crystal & space group & system & functional & remark & formation energy per atom [eV/atom] \\
\hline
Zr2TaSnSe8 & Pm, no. 6 & free-standing 2D crystal, 1 monolayer & HSE06+D3(BJ) & doubtful: it includes the strain energy of another functional's geometry & -0.90 \\
MgAl2Se4 & I-42m, no. 121 & - & PET-OMat-S+D3(BJ) (machine-learned potential) & - & -0.94 \\